Simulation summary

Task: estimate the LDA result for orthorhombic Pb2ZrTiO6 [Pmm2].
Answer: volume 13.2 Å³/atom

Task: estimate the GGA-PBEsol result for orthorhombic WMo [Cmmm] (uniaxial [001] strain of +1.5%, laterally clamped).
Answer: density of states within about 0.2 eV of the Fermi energy 0.529 states/eV per atom, mean Fermi velocity ⟨v_F⟩ 7.939 10⁵ m/s and uniaxial stress (tension positive) 6.828 GPa

Q: What does GGA-PBE give for tetragonal ZrW2N3 [I4/mmm]?
A: The computed band-gap energy is 0.00 eV.

Q: What does SevenNet-l3i5 (machine-learned potential) give for Ge3Sn3N8 [R-3m]?
A: The bulk modulus B_0 is 180 GPa.

Q: What does PET-OMAD-S (machine-learned potential) give for monoclinic Pb6CdZnSe8 [P2/m]?
A: The arithmetic mean of the Voigt and Reuss shear moduli is 16.84 GPa and the Young's modulus E in the Hill approximation is 45.65 GPa.

Q: What does r²SCAN give for tetragonal CaSrTi2O6 [P4/mmm] (under 12 GPa pressure)?
A: The computed band-gap energy is 2.46 eV.

Q: What does r2SCAN+rVV10 give for orthorhombic PbGeSSe [Pmn2_1] (in the SnGeSSe lattice)?
A: The computed band-gap energy is 0.93 eV.

Task: estimate the PET-OMAD-S (machine-learned potential) result for TiWO5 [Amm2] (-1.2% biaxial strain in the (010) plane).
Answer: E_strain 5.630 meV atom⁻¹ and average in-plane stress (tensile positive) -5.857 GPa

Q: What does GGA-PBE give for orthorhombic BaSrZr2O6 [Amm2] ((001) biaxial strain, ε = -1.5%)?
A: The computed min. direct gap is 3.515 eV.

Q: What does SevenNet-l3i5 (machine-learned potential) give for Cu2MnN2 [P-3m1] (remark: doubtful: it relaxed to a cell whose proportions differ from the given one's by over 8%)?
A: The C44 is 6.45 GPa and the Hill-averaged Poisson ratio is 0.457.

Q: What does GGA-PBE give for orthorhombic InScAl2N4 [Pmm2]?
A: The density is 4.615 g/cc, the avg. NN distance r_NN is 1.977 angstrom, the unit-cell edge length a is 3.460 angstrom, the lattice parameter b is 4.527 angstrom, the c-axis lattice parameter is 6.196 angstrom and the Sc-site bond length averaged over the 3 nearest neighbours is 2.139 angstrom.

Task: estimate the PET-MAD-S 1.6+D3(BJ) (machine-learned potential) result for hexagonal In2SeS [P6_3mc].
Answer: volume 27.8 Å³/atom